## a Si dangling bond (backed by one Ge, one O and one Si) near the interface of SiO2 on Si0.5Ge0.5(001) strained to Si, 0.7 Å into the Si0.5Ge0.5 from interface 2, total charge 0, reaction: Si-H → bare Si + H on a nearby anion
r2SCAN results
remark: one path at one site in one model; the same calculation in HSE06 missed its lab check
forward barrier: 3.19 eV
reverse barrier: 0.55 eV
reaction energy (final less initial state): 2.64 eV